DFT results

tantalum molybdenum nitride (TaMoN2) in P3m1, No. 156 was studied in DFT (PBE), where its N(E) within ~0.4 eV of EF equals 0.370 states/eV per atom.

Sr3CdIrO6 in R-3c was studied in DFT (LDA) (remark: doubtful), where its N(E) within ~0.4 eV of EF equals 0.365 states/eV per atom and its spin polarization near the Fermi level equals -26.29 %.

Within LDA+U, scandium barium copper oxide (Sc2Ba2CuO6) in I4/mmm, No. 139 is found to have a N(E) within ~0.4 eV of EF of 0.116 states/eV per atom.

Within SCAN, the W-Co-Al compound WCo2Al in Fm-3m, No. 225 (opposite spins on successive (001) layers) is found to have a N(E) within ~0.4 eV of EF of 0.538 states/eV per atom and a largest single-site spin moment (m_max) of 1.188 μB.